Computed values

rev-vdW-DF2 gives Ni$_{2}$FeV (P4/mmm, tetragonal) ((001) plane strained biaxially by +1%, remaining dimensions unchanged) (remark: doubtful) an electronic DOS in a window of about ±0.2 eV centered on the Fermi energy of 0.831 states/eV per atom, a ⟨v$_{F}$⟩ of 1.834 10⁵ m/s, a spin polarization P close to the Fermi level of -87.43 % and a maximum local spin moment of 1.509 μB.

DFT (r2SCAN) gives AlB$_{4}$NP$_{4}$ (R3m, rhombohedral) (at p = 20 GPa) an electronic DOS in a window of about ±0.2 eV centered on the Fermi energy of 0.182 states/eV per atom.

GFN1-xTB (tight binding) gives CGeSi3 (C2/m) (at 8 GPa) an electronic DOS in a window of about ±0.2 eV centered on the Fermi energy of 0.114 states/eV per atom.

DFT (PBEsol) predicts that NiCo$_{2}$RuGe$_{2}$ (P3m1, trigonal) (keeping the RuCo$_{2}$NiSi$_{2}$ lattice) has an electronic DOS in a window of about ±0.2 eV centered on the Fermi energy of 0.772 states/eV per atom, a spin polarization P close to the Fermi level of -22.27 %, a maximum local spin moment of 0.380 μB, a magnetocrystalline anisotropy energy (MAE, easy axis positive) of -0.011 meV atom⁻¹, a magneto-crystalline anisotropy energy (MAE) per volume (positive values favour an easy axis) of -0.154 MJ/m³ and a μ$_{orb}$ of the most magnetic element of 0.006 μB.

DFT (PBEsol) gives ordered W$_{0.5}$Mo$_{0.5}$ (Fd$\bar{3}$m, cubic) an electronic DOS in a window of about ±0.2 eV centered on the Fermi energy of 0.551 states/eV per atom, a VRH shear modulus G of 142.3 GPa, a Young's modulus (Voigt–Reuss–Hill average) of 369.0 GPa, a C11 of 524.8 GPa, a C12 of 191.1 GPa and a C44 of 127.9 GPa.

OFR2 gives rock-salt neptunium monotelluride an electronic DOS in a window of about ±0.2 eV centered on the Fermi energy of 2.442 states/eV per atom, a ⟨v$_{F}$⟩ of 1.231 10⁵ m/s, a spin polarization P close to the Fermi level of 80.51 % and a maximum local spin moment of 4.103 μB.

DFT (PBEsol) gives FeRu$_{2}$LaO$_{6}$ (R3, rhombohedral) (ε$_{biax}$ = +1.2% in the (0001) plane) an electronic DOS in a window of about ±0.2 eV centered on the Fermi energy of 0.564 states/eV per atom, a spin polarization P close to the Fermi level of 61.51 % and a maximum local spin moment of 3.611 μB.

DFT (PBEsol) predicts that tantalum phosphide (Fm$\bar{3}$m, cubic) has an electronic DOS in a window of about ±0.2 eV centered on the Fermi energy of 0.667 states/eV per atom, a ⟨v$_{F}$⟩ of 7.343 10⁵ m/s, a VRH shear modulus G of 81.20 GPa, a Young's modulus (Voigt–Reuss–Hill average) of 214.5 GPa, a C11 of 478.6 GPa and a C12 of 59.75 GPa.

DFT (PBEsol) predicts that In$_{2}$ScBaO$_{6}$ (R$\bar{3}$, rhombohedral) has an electronic DOS in a window of about ±0.2 eV centered on the Fermi energy of 1.024 states/eV per atom.

DFT (PBEsol) predicts that Pt$_{2}$BaP (I4$_{1}$/amd, tetragonal) (ε$_{biax}$ = +3% in the (110) plane) has an electronic DOS in a window of about ±0.2 eV centered on the Fermi energy of 0.333 states/eV per atom, a strain energy per atom of 15.40 meV atom⁻¹ and a direction-averaged in-plane stress σ$_{ip}$ (positive for tension) of 3.254 GPa.

hybrid DFT (HSE06) predicts that SnAl$_{2}$PbO$_{6}$ (P4/mmm, tetragonal) (remark: doubtful: the average over energy may be far from the value at the Fermi level itself, and can even change the other way) has an electronic DOS in a window of about ±0.2 eV centered on the Fermi energy of 0.054 states/eV per atom.

DFT (LDA) gives Ni$_{2}$LaMgSb$_{2}$ (P$\bar{3}$m1, trigonal) (keeping the MgLaNi$_{2}$As$_{2}$ lattice) an electronic DOS in a window of about ±0.2 eV centered on the Fermi energy of 0.483 states/eV per atom.

hybrid DFT (HSE06) predicts that Co$_{3}$AlSc$_{2}$ (R$\bar{3}$m, rhombohedral) (remark: doubtful: it relaxed to a cell whose proportions differ from the given one's by over 8%) has an electronic DOS in a window of about ±0.2 eV centered on the Fermi energy of 0.415 states/eV per atom, a VRH shear modulus G of 45.79 GPa, a Young's modulus (Voigt–Reuss–Hill average) of 124.1 GPa, a C11 of 237.5 GPa, a C12 of 69.05 GPa and a C13 of 105.0 GPa.

LAK gives CuAg$_{3}$Co$_{3}$Ni (P$\bar{4}$m2, tetragonal) an electronic DOS in a window of about ±0.2 eV centered on the Fermi energy of 0.709 states/eV per atom, a spin polarization P close to the Fermi level of -68.34 % and a maximum local spin moment of 2.051 μB.

HISS gives Al$_{2}$La$_{4}$O (I4/mmm, tetragonal) (+3.6% shear deformation between [110] and [001]) an electronic DOS in a window of about ±0.2 eV centered on the Fermi energy of 0.469 states/eV per atom, a strain energy per atom of 2.386 meV atom⁻¹ and a shearing stress of 0.701 GPa.

hybrid DFT (HSE06) predicts that CuPt$_{7}$ (Fm$\bar{3}$m, cubic) (at p = 2.5 GPa) has an electronic DOS in a window of about ±0.2 eV centered on the Fermi energy of 0.693 states/eV per atom.

DFT (PBEsol) gives RuLu (Pm$\bar{3}$m, cubic) (keeping the ScRu lattice) an electronic DOS in a window of about ±0.2 eV centered on the Fermi energy of 0.864 states/eV per atom, a ⟨v$_{F}$⟩ of 5.628 10⁵ m/s, a VRH shear modulus G of 85.66 GPa, a Young's modulus (Voigt–Reuss–Hill average) of 227.8 GPa, a C11 of 346.8 GPa and a C12 of 160.6 GPa.

DFT (PBEsol) gives Al$_{6}$CoNiPt$_{2}$ (P3m1, trigonal) an electronic DOS in a window of about ±0.2 eV centered on the Fermi energy of 0.347 states/eV per atom.

HSE12 gives Cr$_{2}$Ti$_{2}$HfN$_{5}$ (R3m, rhombohedral) ((0001) plane strained biaxially by +2.4%, remaining dimensions unchanged) an electronic DOS in a window of about ±0.2 eV centered on the Fermi energy of 0.134 states/eV per atom, a spin polarization P close to the Fermi level of -25.44 %, a maximum local spin moment of 2.657 μB, a strain energy per atom of 22.93 meV atom⁻¹ and a direction-averaged in-plane stress σ$_{ip}$ (positive for tension) of 15.07 GPa.

vdW-DF predicts that La2Pd4GaAl3 (P-4m2) (-3.6% uniaxial strain along [001]) (remark: doubtful) has an electronic DOS in a window of about ±0.2 eV centered on the Fermi energy of 0.600 states/eV per atom.

mBEEF predicts that Cu$_{4}$La$_{2}$GeSb$_{3}$ (P$\bar{4}$m2, tetragonal) (remark: doubtful) has an electronic DOS in a window of about ±0.2 eV centered on the Fermi energy of 0.230 states/eV per atom.

DFT (r2SCAN) gives Al$_{2}$Fe$_{3}$ (Fdd2, orthorhombic) (ε$_{biax}$ = -1.6% in the (010) plane) (remark: doubtful: the average over energy may be far from the value at the Fermi level itself, and can even change the other way) an electronic DOS in a window of about ±0.2 eV centered on the Fermi energy of 0.527 states/eV per atom.

DFT (PBEsol) gives Rh$_{4}$MnZr$_{5}$ (P4/mmm, tetragonal) (keeping the Ti$_{5}$MnRh$_{4}$ lattice) an electronic DOS in a window of about ±0.2 eV centered on the Fermi energy of 0.707 states/eV per atom.

DFT (PBEsol) predicts that LiMgLa2Ru2Si4 (C222) has an electronic DOS in a window of about ±0.2 eV centered on the Fermi energy of 0.746 states/eV per atom.

DFT (PBEsol) gives TiNb3CN3 (P3m1) (+1.6% biaxial strain in the (0001) plane, other dimensions held) an electronic DOS in a window of about ±0.2 eV centered on the Fermi energy of 0.445 states/eV per atom, a strain energy per atom of 9.624 meV atom⁻¹ and a direction-averaged in-plane stress σ$_{ip}$ (positive for tension) of 9.155 GPa.

mBEEF gives CaAuAs (I41md) an electronic DOS in a window of about ±0.2 eV centered on the Fermi energy of 0.276 states/eV per atom and a ΔE (vs. P$\bar{6}$m2 phase) of 41.09 meV atom⁻¹.

vdW-DF3-opt1 predicts that W$_{4}$Ta$_{3}$ (R3m, rhombohedral) has an electronic DOS in a window of about ±0.2 eV centered on the Fermi energy of 0.561 states/eV per atom.

DFT (r2SCAN) gives TiKF$_{2}$Cl$_{2}$ (P4/mmm, tetragonal) an electronic DOS in a window of about ±0.2 eV centered on the Fermi energy of 0.359 states/eV per atom, a spin polarization P close to the Fermi level of 100 % and a maximum local spin moment of 0.904 μB.

DFT (PBEsol) gives MoZrSnS$_{6}$ (P3m1, trigonal) an electronic DOS in a window of about ±0.2 eV centered on the Fermi energy of 0.234 states/eV per atom.

DFT (r2SCAN) predicts that ordered In$_{0.5}$Al$_{1.5}$NAs (Cmm2, orthorhombic) (remark: doubtful: it relaxed to a cell whose proportions differ from the given one's by over 8%) has an electronic DOS in a window of about ±0.2 eV centered on the Fermi energy of 0.138 states/eV per atom.

DFT (r2SCAN) predicts that Sc$_{3}$Mg$_{5}$ (I4/mmm, tetragonal) has an electronic DOS in a window of about ±0.2 eV centered on the Fermi energy of 0.832 states/eV per atom.

r2SCAN-L predicts that Ni$_{2}$CoFe$_{5}$ (I4/mmm, tetragonal) has an electronic DOS in a window of about ±0.2 eV centered on the Fermi energy of 0.664 states/eV per atom, a spin polarization P close to the Fermi level of -44.06 % and a maximum local spin moment of 2.685 μB.